First-principles data

At the DFT-r2SCAN level, CsKPtP2 (Pc) shows a V/N of 37.1 A^3/atom.